First-principles data

With transition-state theory on r2SCAN+rVV10, we obtain for the reaction MoF6 → MoF5* + F* on bare cobalt(0001) (surface cell area 0.84 nm², p = 10 Pa) (remark: this method missed its lab check on sticking probabilities; other bonds change too; the product can fall back, so it assumes a further step that takes 1 s) a log10 of the net turnover frequency in s⁻¹ at 150 °C, neglecting competing reactions of 4.2, a log10 of the net turnover frequency in s⁻¹ at 250 °C, neglecting competing reactions of 3.7, a log10 of the net turnover frequency in s⁻¹ at 350 °C, neglecting competing reactions of 3.0 and a log10 of the net turnover frequency in s⁻¹ at 450 °C, neglecting competing reactions of 2.4. With transition-state theory on r2SCAN+rVV10, we obtain for the reaction Ru(tmm)(CO)3 → C7H5O3Ru* + H* (by C-H scission, with the H going to the surface's N; Ru(tmm)(CO)3 = tricarbonyl(trimethylenemethane)ruthenium) on clean TiN(100) surface (surface cell area 1.16 nm², p = 10 Pa) (remark: this method missed its lab check on sticking probabilities; the product can fall back, so it assumes a further step that takes 1 s; with estimated vibrations) a log10 of the net turnover frequency in s⁻¹ at 150 °C, neglecting competing reactions of -20.0, a log10 of the net turnover frequency in s⁻¹ at 250 °C, neglecting competing reactions of -17.2, a log10 of the net turnover frequency in s⁻¹ at 350 °C, neglecting competing reactions of -16.9 and a log10 of the net turnover frequency in s⁻¹ at 450 °C, neglecting competing reactions of -16.7. With transition-state theory on rev-vdW-DF2//r2SCAN+rVV10, we obtain for the reaction O-H* + Ru(tmm)(CO)3 → O-Ru(CO)3(tmm·H)* (Ru(tmm)(CO)3 = tricarbonyl(trimethylenemethane)ruthenium) at a full inhibitor layer of (dimethylamino)trimethylsilane (bound by SiMe3(NMe2) + H* → SiC3H9* + C2H7N; 3.0 per nm²) on hydroxylated m-ZrO2(-111) with 4.5 × 10¹⁴ bridging OH/cm² (surface cell area 1.33 nm², p = 10 Pa) (remark: not checked against measurements; from a constrained structure, not a true saddle; the final products' energy is unknown; with estimated vibrations) a log10 of the net turnover frequency in s⁻¹ at 150 °C, neglecting competing reactions of -48.1, a log10 of the net turnover frequency in s⁻¹ at 250 °C, neglecting competing reactions of -39.0 and a log10 of the net turnover frequency in s⁻¹ at 350 °C, neglecting competing reactions of -32.8. Calculations on the reaction MoCl5 → MoCl4* + Cl* at a full inhibitor layer of 1,3-diisopropylimidazol-2-ylidene (bound by IiPr → C9H15N2* + ½ H2; 1.3 per nm²) on bare tungsten(110) (surface cell area 1.48 nm², p = 10 Pa) with transition-state theory on r2SCAN+rVV10 (remark: not checked against measurements; an unconfirmed saddle; other bonds change too; the inhibitors move aside, over an unknown barrier; with estimated vibrations) yield a log10 of the net turnover frequency in s⁻¹ at 250 °C, neglecting competing reactions of 4.1, a log10 of the net turnover frequency in s⁻¹ at 400 °C, neglecting competing reactions of 4.0 and a log10 of the net turnover frequency in s⁻¹ at 550 °C, neglecting competing reactions of 3.8. With transition-state theory on ωB97M-V//r2SCAN+rVV10, we obtain for the reaction PCl3 → PCl2* + Cl* on amorphous Al2O3 with 7.2 OH/nm² (surface cell area 1.11 nm², p = 10 Pa) (remark: r2SCAN+rVV10 missed its lab check on sticking probabilities; a lower path may exist; includes a surface proton's move; one patch of a glass that a learned potential made; other bonds change too; the product can fall back, so it assumes a further step that takes 1 s; the slab has a lower form; with estimated vibrations) a log10 of the net turnover frequency in s⁻¹ at 150 °C, neglecting competing reactions of -7.7, a log10 of the net turnover frequency in s⁻¹ at 250 °C, neglecting competing reactions of -6.4, a log10 of the net turnover frequency in s⁻¹ at 350 °C, neglecting competing reactions of -5.6 and a log10 of the net turnover frequency in s⁻¹ at 450 °C, neglecting competing reactions of -5.7. With transition-state theory on r2SCAN+rVV10, we obtain for the reaction [C5H4N]* + Ru(EtCp)2 → EtCp* + [C5H4N]Ru(EtCp)* (Ru(EtCp)2 = bis(ethylcyclopentadienyl)ruthenium) at a full inhibitor layer of pyridine (bound by pyridine → C5H4N* + ½ H2; 4.7 per nm²), less one molecule per cell, on bare copper(111) (surface cell area 1.48 nm², p = 10 Pa) (remark: not checked against measurements; from a constrained structure, not a true saddle; the final products' energy is unknown; with estimated vibrations) a log10 of the net turnover frequency in s⁻¹ at 150 °C, neglecting competing reactions of -48.9, a log10 of the net turnover frequency in s⁻¹ at 250 °C, neglecting competing reactions of -39.6 and a log10 of the net turnover frequency in s⁻¹ at 350 °C, neglecting competing reactions of -33.3. With transition-state theory on rev-vdW-DF2//r2SCAN+rVV10, we obtain for the reaction Si-H* + BuSH → Si-SBu* + H2 (BuSH = butanethiol) on α-cristobalite SiO2(101) with 4.9 Si-H per nm² (1.63 nm² cell, gas at 10 Pa) (remark: this method missed its lab check on sticking probabilities) a log10 of the net turnover frequency in s⁻¹ at 150 °C, neglecting competing reactions of -19.2, a log10 of the net turnover frequency in s⁻¹ at 250 °C, neglecting competing reactions of -15.7, a log10 of the net turnover frequency in s⁻¹ at 350 °C, neglecting competing reactions of -13.3 and a log10 of the net turnover frequency in s⁻¹ at 450 °C, neglecting competing reactions of -11.5. With transition-state theory on optB88-vdW//r2SCAN+rVV10, we obtain for the reaction SiMe3(NMe2) → SiMe3* + NMe2* (SiMe3(NMe2) = (dimethylamino)trimethylsilane) on Ru(0001) slab carrying a complete H adlayer in the fcc hollows (surface cell area 1.01 nm², p = 10 Pa) (remark: r2SCAN+rVV10 missed its lab check on sticking probabilities; another reaction may be faster; the product can fall back, so it assumes a further step that takes 1 s; with estimated vibrations) a log10 of the net turnover frequency in s⁻¹ at 150 °C, neglecting competing reactions of -21.5, a log10 of the net turnover frequency in s⁻¹ at 250 °C, neglecting competing reactions of -20.0, a log10 of the net turnover frequency in s⁻¹ at 350 °C, neglecting competing reactions of -18.9 and a log10 of the net turnover frequency in s⁻¹ at 450 °C, neglecting competing reactions of -18.1. Calculations on the reaction Ru(tmm)(CO)3 → Ru(tmm)(CO)2* + CO* (Ru(tmm)(CO)3 = tricarbonyl(trimethylenemethane)ruthenium) at a full inhibitor layer of butanethiol (bound by BuSH → C4H9S* + ½ H2; 5.9 per nm²) on bare molybdenum(110) (surface cell area 1.54 nm², p = 10 Pa) with transition-state theory on r2SCAN+rVV10 (remark: not checked against measurements; from a constrained structure, not a true saddle; the final products' energy is unknown; the inhibitors move aside, over an unknown barrier; with estimated vibrations) yield a log10 of the net turnover frequency in s⁻¹ at 150 °C, neglecting competing reactions of -35.4, a log10 of the net turnover frequency in s⁻¹ at 250 °C, neglecting competing reactions of -29.2 and a log10 of the net turnover frequency in s⁻¹ at 350 °C, neglecting competing reactions of -24.9. With transition-state theory on r2SCAN+rVV10, we obtain for the reaction GeH4 → GeH3* + H* (opening one of the surface's Si-Ge bonds) on Si0.5Ge0.5(100)-(2×1), with one H on each dimer atom (1.22 nm² cell, gas at 10 Pa) (remark: this method missed its lab check on sticking probabilities; one random arrangement of the alloy; with estimated vibrations) a log10 of the net turnover frequency in s⁻¹ at 150 °C, neglecting competing reactions of -20.5, a log10 of the net turnover frequency in s⁻¹ at 250 °C, neglecting competing reactions of -16.1, a log10 of the net turnover frequency in s⁻¹ at 350 °C, neglecting competing reactions of -13.1 and a log10 of the net turnover frequency in s⁻¹ at 450 °C, neglecting competing reactions of -10.9. With transition-state theory on HSE06-D3(BJ)//r2SCAN+rVV10, we obtain for the reaction N-[C2H6ClSi]* + Ru(EtCp)2 → N-Ru(EtCp)* + [C2H6ClSi]EtCp (Ru(EtCp)2 = bis(ethylcyclopentadienyl)ruthenium) at a full inhibitor layer of dichlorodimethylsilane (bound by SiMe2Cl2 + H* → SiC2H6Cl* + HCl; 2.6 per nm²) on a-Si3N4 slab terminated by NH2 (4.3 nm⁻²) and NH (4.3 nm⁻²) (surface cell area 1.16 nm², p = 10 Pa) (remark: not checked against measurements; from a constrained structure, not a true saddle; its edge-sharing tetrahedra may be unusually reactive; one patch of a glass that a learned potential made; the final products' energy is unknown; the slab has a lower form; with estimated vibrations) a log10 of the net turnover frequency in s⁻¹ at 150 °C, neglecting competing reactions of -67.3, a log10 of the net turnover frequency in s⁻¹ at 250 °C, neglecting competing reactions of -54.7 and a log10 of the net turnover frequency in s⁻¹ at 350 °C, neglecting competing reactions of -46.1. Calculations on the reaction SiMe(NMe2)3 → SiMe(NMe2)2* + NMe2* (SiMe(NMe2)3 = tris(dimethylamino)(methyl)silane) on amorphous HfO2 with 6.7 OH/nm² (surface cell area 1.19 nm², p = 10 Pa) with transition-state theory on ωB97M-V//r2SCAN+rVV10 (remark: r2SCAN+rVV10 missed its lab check on sticking probabilities; one patch of a glass that a learned potential made; other bonds change too; the product can fall back, so it assumes a further step that takes 1 s; with estimated vibrations) yield a log10 of the net turnover frequency in s⁻¹ at 150 °C, neglecting competing reactions of -9.1, a log10 of the net turnover frequency in s⁻¹ at 250 °C, neglecting competing reactions of -8.8, a log10 of the net turnover frequency in s⁻¹ at 350 °C, neglecting competing reactions of -10.1 and a log10 of the net turnover frequency in s⁻¹ at 450 °C, neglecting competing reactions of -11.1. With transition-state theory on optB88-vdW//r2SCAN+rVV10, we obtain for the reaction O-H* + MoOCl4 → O-MoOCl3* + HCl on amorphous TiO2 with 4.1 OH per nm² (1.46 nm² cell, gas at 10 Pa) (remark: r2SCAN+rVV10 missed its lab check on sticking probabilities; a lower path may exist; one patch of a glass that a learned potential made; with estimated vibrations) a log10 of the net turnover frequency in s⁻¹ at 150 °C, neglecting competing reactions of 4.2, a log10 of the net turnover frequency in s⁻¹ at 250 °C, neglecting competing reactions of 4.1, a log10 of the net turnover frequency in s⁻¹ at 350 °C, neglecting competing reactions of 3.7 and a log10 of the net turnover frequency in s⁻¹ at 450 °C, neglecting competing reactions of 3.1. Calculations on the reaction O-H* + Ru(dmbd)(CO)3 → O-Ru(CO)3(dmbd·H)* (Ru(dmbd)(CO)3 = tricarbonyl(2,3-dimethylbutadiene)ruthenium) on amorphous MoO3 with 4.1 OH/nm² (model of the native oxide on Mo) (surface cell area 1.46 nm², p = 10 Pa) with transition-state theory on r2SCAN+rVV10 (remark: this method missed its lab check on sticking probabilities; a lower path may exist; a structure isn't fully relaxed; an electron probably moves on adsorption; one patch of a glass that a learned potential made; the path was followed in a higher electronic state; the product can fall back, so it assumes a further step that takes 1 s) yield a log10 of the net turnover frequency in s⁻¹ at 150 °C, neglecting competing reactions of -1.9, a log10 of the net turnover frequency in s⁻¹ at 250 °C, neglecting competing reactions of -4.3, a log10 of the net turnover frequency in s⁻¹ at 350 °C, neglecting competing reactions of -6.0 and a log10 of the net turnover frequency in s⁻¹ at 450 °C, neglecting competing reactions of -7.2. Calculations on the reaction N-H* + MoOF4 → N-MoOF3* + HF on AlN(0001), with NH2 on three in four of the top Al atoms and NH3 on the rest (1.00 nm² cell, gas at 10 Pa) with transition-state theory on optB88-vdW//r2SCAN+rVV10 (remark: r2SCAN+rVV10 missed its lab check on sticking probabilities; an unconfirmed saddle; includes a surface proton's move; other bonds change too; the polar slab has an unscreened field; the saddle may be that of another motion; with estimated vibrations) yield a log10 of the net turnover frequency in s⁻¹ at 150 °C, neglecting competing reactions of 2.8, a log10 of the net turnover frequency in s⁻¹ at 250 °C, neglecting competing reactions of 2.3, a log10 of the net turnover frequency in s⁻¹ at 350 °C, neglecting competing reactions of 1.9 and a log10 of the net turnover frequency in s⁻¹ at 450 °C, neglecting competing reactions of 1.7. Calculations on the reaction C4H12NSi* + H2 → C4H13NSi + H* at a full inhibitor layer of bis(dimethylamino)dimethylsilane (bound by SiMe2(NMe2)2 + H* → SiC4H12N* + C2H7N; 3.1 per nm²) on amorphous Ta2O5 with 4.7 OH/nm² (surface cell area 1.27 nm², p = 10 Pa) with transition-state theory on rev-vdW-DF2//r2SCAN+rVV10 (remark: r2SCAN+rVV10 missed its lab check on layers' densities and losses; from a constrained structure, not a true saddle; one patch of a glass that a learned potential made; the loss may only thin the layer; the slab has a lower form; with estimated vibrations) yield a log10 of the net turnover frequency in s⁻¹ at 150 °C, neglecting competing reactions of -26.0, a log10 of the net turnover frequency in s⁻¹ at 250 °C, neglecting competing reactions of -20.3, a log10 of the net turnover frequency in s⁻¹ at 350 °C, neglecting competing reactions of -16.4 and a log10 of the net turnover frequency in s⁻¹ at 450 °C, neglecting competing reactions of -13.5.